compound	case	theory	bond order between tantalum and chlorine from Wiberg analysis	lowest Ta–hydroxide bond order (Wiberg)	WBI_max(Ta–OH)	Ta–O(H2O) WBI
aqueous [TaCl(OH)4(H2O)]	octahedral, singlet	ωB97M-V/SMD//B3LYP-D4 with no outer waters	0.56	0.89	0.99	0.29